Calculated properties

With RPBE, we obtain for CdZnAlGa3O8 (Cm) (remark: doubtful: it includes the strain energy of another functional's geometry) an excess enthalpy over a mechanical mixture of C2/m CdZnGa4O8 and C2/m CdZnAl4O8 of 6.379 meV atom⁻¹.